With PBEsol, we obtain for Cs₂Cd₂Cl₃I₃ (space group P-4m2) a heat of formation of -1.44 eV per atom.